{"compound": "ordered In0.75Ga0.25Sb0.25As0.75", "space_group": "Pm", "method": "PBE+D3", "remark": "doubtful: the cell isn't fully relaxed", "volume [Å³/atom]": 29.2}
{"compound": "boron nitride (BN)", "space_group": "P-6m2", "method": "rVV10", "lowest optical phonon at the zone centre (negative if imaginary) [cm⁻¹]": 50.33}
{"compound": "zirconium germanate (ZrGeO4)", "space_group": "I-4m2", "system": "under biaxial strain of -1.5% in the (110) plane", "method": "DFT (r2SCAN)", "strain normal to the (110) plane [%]": 1.783}
{"compound": "Li6CdCl8", "space_group": "Fm-3m", "method": "DFT (r2SCAN)", "bulk modulus [GPa]": 31}
{"compound": "GeSi2C2", "space_group": "R3m", "system": "at a pressure of 0.5 GPa", "method": "rev-vdW-DF2", "lattice constant a [Å]": 2.891, "lattice constant c [Å]": 52.42, "density [g/cm³]": 4.012, "mean distance to the nearest neighbour [Å]": 1.958, "shortest distance from Si to its first shell of neighbours [Å]": 1.833, "longest distance from Si to its first shell of neighbours [Å]": 2.891}
{"compound": "ordered Mg0.25Cd0.25Zn0.5S", "space_group": "Amm2", "system": "under biaxial strain of +2.4% in the (010) plane", "method": "DFT (r2SCAN)", "hole mass (harmonic mean over directions) [m_e]": 0.482, "energy relative to the unstrained cell [meV/atom]": 8.933, "mean in-plane stress, positive in tension [GPa]": 2.843}
{"compound": "molybdenum diselenide (MoSe2)", "system": "freestanding sheet", "method": "MS2", "electron affinity [eV]": 3.95}
{"compound": "Pb3GeSn2", "space_group": "P3m1", "method": "SCAN", "volume [Å³/atom]": 35.8}